[r²SCAN on HSE06 geometries] zinc-blende GaAs in F-43m, N on As's site next to a vacancy of Ga, charge -2, spin 1/2, about C1 symmetry, nucleus: N with 3 Ga at 1.92 Å, part of the defect, 4.27 Å from the atom with the most spin (remark: in a test radical the isotropic part was over 25% off the all-electron value): isotropic ¹⁴N hyperfine coupling a = 0.20 MHz, axial ¹⁴N hyperfine coupling b (A∥ = a + 2b) = 0.17 MHz
[harmonic transition-state theory on RPBE//rev-vdW-DF2] I loss from cyclic C(CH₂CH₃)(SiI)CHCHCHCH* to cyclic C(CH₂CH₃)(Si)CHCHCHCH* and adsorbed I on Si-terminated NiSi₂(111): log10 of the forward rate constant in s⁻¹ (200 °C) = 10.8, log10 of the forward rate constant in s⁻¹ (300 °C) = 11.1, log10 of the forward rate constant in s⁻¹ (400 °C) = 11.3, log10 of the backward rate constant in s⁻¹ (300 °C, per site at unit coverages) = 10.4
[DFT-LDA] wurtzite AlN alloyed with In at 33.3% of the cation sites, (0001) epitaxial film, 0% biaxial strain, alloy modeled by one Al₃₂In₁₆N₄₈ SQS (remark: not checked against measurements): lattice constant a = 3.219 Å, lattice constant c = 5.196 Å
[PBE0-D3(BJ)//ωB97X-D3(BJ)] gas-phase ion-pair formation e⁻ + InH3(PMe3) → InH2(PMe3)⁺ + H⁻ + e⁻ (remark: not checked against measurements): thermochemical threshold energy at 0 K = 7.64 eV
[r²SCAN+rVV10] short-circuited Rh(111)/wurtzite ZnO(0001)/Rh(111) capacitor, 8-cation-layer monodomain film, abrupt interfaces, face-centered cubic rhodium strained to match, polarization pointing from the first layer to the last (remark: not checked against measurements): out-of-plane polar cation-anion offset in cation plane 1 = 0.61 Å, out-of-plane polar cation-anion offset in cation plane 2 = 0.64 Å, out-of-plane polar cation-anion offset in cation plane 3 = 0.64 Å, out-of-plane polar cation-anion offset in cation plane 4 = 0.64 Å, out-of-plane polar cation-anion offset in cation plane 5 = 0.64 Å, out-of-plane polar cation-anion offset in cation plane 6 = 0.64 Å
[a mean-field microkinetic model on RPBE//rev-vdW-DF2 (worse than guessing on published processes)] thermal ALD of Ir on Ir(111) from Ir(CH2CHCHCH2)Cp, then chd, doses: 10 Pa for 2 s then 100 Pa for 10 s, with 5 s purges, chd: 1,3-cyclohexadiene (remark: this model missed its lab check; the model has no sink for the precursor's carbon, so any that stays limits growth; no growth of Ir; that may be false, as this functional puts deposition too far uphill): net Ir growth per cycle (100 °C) = 0.00 atoms/nm², net Ir growth per cycle (200 °C) = 0.00 atoms/nm², net Ir growth per cycle (300 °C) = 0.00 atoms/nm², net Ir growth per cycle (400 °C) = 0.00 atoms/nm²
[PBEsol ΔSCF on r²SCAN+rVV10 geometries] clean Ru(0001), Cl atom (in Cl2Si; bonded to Si, and to Ru of the surface) of reacted SiH2Cl2 (split into Cl2Si (on Ru) and 2 × H (on Ru)), surface coverage 0.99 nm⁻² (remark: not checked against measurements; other products may be lower): core-level Cl 2p3/2 binding-energy shift (relative to Cl bonded to Si in gaseous SiH2Cl2, after adding the adsorbate-free surface's work function) = -2.41 eV
[HSE06-D3(BJ)//r²SCAN+rVV10] AlN(10-10), with one NH2 on each top Al and one H on each top N, reaction N-AlMe2* + H → N-AlMe(CH2)* + H2 (hydrogen abstraction by a radical; following N-H* + AlMe3 → N-AlMe2* + CH4; the grafted Al is bonded to one N and one NH2 of the surface), 0.93 nm² cell: computed gap of the thin slab with its surface states (before the step) = 4.93 eV, highest occupied level of the slab (before the step, relative to vacuum) = -6.18 eV, lowest unoccupied level of the slab (before the step, relative to vacuum) = -1.25 eV, computed gap of the thin slab with its surface states (at the transition state) = 3.07 eV, computed gap of the thin slab with its surface states (after the step, with any gaseous product gone) = 3.61 eV, highest occupied level of the slab (after the step, with any gaseous product gone, relative to vacuum) = -5.82 eV